Within GGA-PBE, As1 Cd1 Tl1 (#129) is found to have a net moment of 0.00 μB/atom.
Within r2SCAN+rVV10, Ba1 Na1 O1 Ra1 (#35) is found to have a net moment of 0.00 μB/atom.
Within r²SCAN, Al2 Sc1 Si2 (#164) is found to have a net moment of 0.00 μB/atom.
Within r²SCAN, Ti3InH3 (Pm-3n) is found to have a net moment of 0.24 μB/atom.
Within GGA-PBEsol, Ag2 Se1 Te3 (#164) is found to have a net moment of 0.00 μB/atom.
Tl3AsO4 (thallium(I) arsenate) (#44) was studied in HSE06, where its net moment equals 0.00 μB/atom.
TaO2Cl (tantalum dioxychloride) (#63) was studied in r²SCAN, where its net moment equals 0.00 μB/atom.
As2 O5 Ti1 (#9) was studied in r2SCAN+rVV10, where its net moment equals 0.00 μB/atom.